## CdZnO2 [R3m], on the lattice of MgZnO2
hybrid DFT (HSE06) results
computed band gap: 0.97 eV